{"compound": "Y₂IrGa", "space_group": "P4/mmm", "system": "neutral N interstitial defect, 32-site supercell, all Δμ = 0 relative to the elemental phases", "method": "HSE06", "remark": "doubtful: it includes the strain energy of another functional's geometry", "E_f [eV]": -1.62}